Formula & Space group & Theory & Formation energy [eV per atom] \\
\hline
MnNb$_4$O$_{12}$ & P1, no. 1 & r²SCAN+U & -2.74 \\
Sc$_3$AgAl$_3$Si$_2$ & P$\bar{6}$2m, no. 189 & r2SCAN & -0.59 \\
RbBiMo2O8 & P21/c & r2SCAN & -2.06 \\
Cs$_3$Ca$_2$CdBr$_9$ & P$\bar{3}$m1, no. 164 & r²SCAN+rVV10 & -1.99 \\
Sr$_2$PtSnO$_6$ & P2$_1$/c, no. 14 & r2SCAN & -2.07 \\
Nd$_2$Rh$_2$In & P4/mbm, no. 127 & r2SCAN & -0.74 \\
Rb$_2$UAs$_2$Se$_6$ & C2/m, no. 12 & r²SCAN+rVV10 & -0.83 \\
CuInF$_5$ & C2/c, no. 15 & r2SCAN & -2.35 \\
Mg$_2$(Se$_2$O$_5$)(SeO$_3$) & P$\bar{1}$, no. 2 & r2SCAN & -1.51 \\
Ca7Pd2Ag2 & Imm2 & r2SCAN & -0.39 \\
Rh2PdCu9 & P4/mmm & r2SCAN & 0.00 \\
SrLaMg$_4$ & F$\bar{4}$3m, no. 216 & r2SCAN & -0.11 \\